Computed values

compound; symmetry; system; functional; remark; result; experiment
zinc-blende BP; F-43m; +3% uniaxial strain along [111]; DFT-r2SCAN; -; "total energy per atom referenced to zero strain 13.26 meV/atom; tension-positive uniaxial stress 11.86 GPa"; -
PbGe9; Imm2; -; PBE+SOC; doubtful: it includes the strain energy of another functional's geometry; E_form 0.09 eV atom⁻¹; -
Ni; Fm-3m; -; DFT (LDA); -; ΘD (elastic) 530.4 K; Debye temperature = 450 K (fcc)
Mg2PBr; R3m; on the lattice of Mg2PI; RPBE; -; calculated band gap Eg 0.66 eV; -